DFT results

Crystal & Space group & Functional & Volume [Å³/atom] \\
\hline
Cu$_2$EuGe$_2$ & No. 139 & DFT-r2SCAN & 17.7 \\